{"compound": "third transition state in the aqueous cleavage of the Si-O bond of Si(OH)3-OH by water (helped by F⁻)", "system": "3 further explicit waters, etchant at 1 mol/L, associative path; at this point: Si-O breaks", "method": "ωB97M-V/SMD//B3LYP-D4", "Wiberg bond order between the central Si and the leaving O": 0.24, "q_IAO(central Si) [e]": 1.89, "IAO charge on the leaving O [e]": -0.74}
{"compound": "third transition structure of water cleaving the Si-O bond of Si(OSiH₃)(OH)₂-OSiH₃ (SiO₂ cluster model) in aqueous solution", "system": "6 further explicit waters, in pure water, associative path; at this point: Si-O breaks", "method": "ωB97M-V/SMD//B3LYP-D4", "Wiberg bond order between the central Si and the leaving O": 0.23, "q_IAO(central Si) [e]": 1.90, "IAO charge on the leaving O [e]": -0.87}
{"compound": "the intermediate in the aqueous cleavage of the Si-O bond of Si(OH)3-OSiH3 (a cluster model of SiO2) by OH⁻", "system": "6 further explicit waters, etchant at 1 mol/L, associative path; at this point: adduct", "method": "ωB97M-V/SMD//B3LYP-D4", "Wiberg bond order between the central Si and the leaving O": 0.51, "q_IAO(central Si) [e]": 1.85, "IAO charge on the leaving O [e]": -1.02}
{"compound": "third activated complex of the reaction in which HF splits the silicon–oxygen bond of Si(OH)₃-OSi(OH)₂F (a cluster mimicking SiO₂) in aqueous solution", "system": "3 further explicit waters, etchant at 1 mol/L, associative path; at this point: Si-O breaks", "method": "ωB97M-V/SMD//B3LYP-D4", "Wiberg bond order between the central Si and the leaving O": 0.21, "q_IAO(central Si) [e]": 1.96, "IAO charge on the leaving O [e]": -0.89}
{"compound": "the first transition state in the aqueous cleavage of the Si-O bond of Si(OSiH3)3-OH (a cluster model of SiO2) by water (helped by H2SO4)", "system": "3 further explicit waters, etchant at 1 mol/L, its parts already together, associative path; at this point: Si-O forms and H transfer", "method": "ωB97M-V/SMD//B3LYP-D4", "Wiberg bond order between the central Si and the leaving O": 0.53, "q_IAO(central Si) [e]": 1.92, "IAO charge on the leaving O [e]": -0.73, "Wiberg index for the partially formed Si-O bond": 0.20}
{"compound": "third transition state in the aqueous cleavage of the Si-O bond of Si(CH2CH2CF3)(OH)2-OSiH3 (a cluster model of a low-k film or a silane's monolayer) by water (helped by H3PO4)", "system": "3 further explicit waters, etchant at 1 mol/L, associative path; at this point: Si-O breaks and H transfer", "method": "ωB97M-V/SMD//B3LYP-D4", "Wiberg bond order between the central Si and the leaving O": 0.40, "q_IAO(central Si) [e]": 1.77, "IAO charge on the leaving O [e]": -0.92}
{"compound": "second transition state in the aqueous cleavage of the Si-O bond of Si(OH)3-OH by water (helped by H2PO4⁻)", "system": "3 further explicit waters, etchant at 1 mol/L, associative path; at this point: H transfer", "method": "ωB97M-V/SMD//B3LYP-D4", "Wiberg bond order between the central Si and the leaving O": 0.51, "q_IAO(central Si) [e]": 1.87, "IAO charge on the leaving O [e]": -0.83}
{"compound": "intermediate 2 of the aqueous Si(OSiH₃)₂(OCH₃)-OSiH₃ + H₃PO₄ reaction (Si-O bond breaking, cluster model of SiO₂)", "system": "3 further explicit waters, etchant at 1 mol/L, associative path; at this point: adduct", "method": "ωB97M-V/SMD//B3LYP-D4", "Wiberg bond order between the central Si and the leaving O": 0.68, "q_IAO(central Si) [e]": 1.87, "IAO charge on the leaving O [e]": -1.00}
{"compound": "the first intermediate in the aqueous cleavage of the Si-O bond of SiF3-OSi(OH)3 (a cluster model of SiO2) by H3PO4", "system": "6 further explicit waters, etchant at 1 mol/L, associative path; at this point: adduct", "method": "ωB97M-V/SMD//B3LYP-D4", "Wiberg bond order between the central Si and the leaving O": 0.70, "q_IAO(central Si) [e]": 2.02, "IAO charge on the leaving O [e]": -1.03}
{"compound": "the first transition state in the aqueous cleavage of the Si-O bond of Si(CH3)2(OH)-OH (a cluster model of a low-k organosilicate) by acid hydrolysis with H3O⁺", "system": "3 further explicit waters, etchant at 1 mol/L, associative path; at this point: Si-O forms and H transfer", "method": "ωB97M-V/SMD//B3LYP-D4", "Wiberg bond order between the central Si and the leaving O": 0.50, "q_IAO(central Si) [e]": 1.69, "IAO charge on the leaving O [e]": -0.71, "Wiberg index for the partially formed Si-O bond": 0.18}
{"compound": "second transition state in the aqueous cleavage of the Si-O bond of SiF-O at a corner of the prism Si6O9, on the edge between its two triangles, whose other corners bear H (a cluster model of SiO2) by water (helped by H3PO4)", "system": "3 further explicit waters, etchant at 1 mol/L, associative path; at this point: H transfer", "method": "ωB97M-V/SMD//B3LYP-D4", "Wiberg bond order between the central Si and the leaving O": 0.63, "q_IAO(central Si) [e]": 1.92, "IAO charge on the leaving O [e]": -1.00}
{"compound": "intermediate in the aqueous cleavage of the Si-O bond of Si(OH)3-OH by acid hydrolysis with H3O⁺", "system": "no further explicit waters, etchant at 1 mol/L, associative path; at this point: adduct", "method": "ωB97M-V/SMD//B3LYP-D4", "Wiberg bond order between the central Si and the leaving O": 0.38, "q_IAO(central Si) [e]": 1.93, "IAO charge on the leaving O [e]": -0.67}